formula	symmetry	system	method	remark	result
Ta2Si	I4/mcm	interstitial O next to a vacancy of Ta	r²SCAN + defect scattering theory	not checked against measurements; spin-orbit coupling would change it	isotropic average of the dilute-limit defect resistivity per at.% 67.8 μΩ cm per at.%; specific residual resistivity along the a axis (dilute limit) 78.0 μΩ cm per at.%; c-axis residual resistivity per atomic percent in the dilute limit 47.4 μΩ cm per at.%
CH<sub>2</sub>CHCH<sub>2</sub> adsorbate on Ir(100)	-	-	rev-vdW-DF2	-	q<sub>Bader</sub>(ads) -0.13 e; work function change upon adsorption at one adsorbate per 1.19 nm² -0.55 eV; maximum harmonic vibrational wavenumber of the adsorbate 3020 cm^-1